Simulation summary

Q: What does GGA-PBEsol give for one Ta adatom at the A step of Al(111), the step with a square microfacet (remark: a lower site may have been missed; the adatom is metastable, as it's lower once it enters or rearranges the surface)?
A: The energy at the step's foot relative to the terrace is -1.567 eV.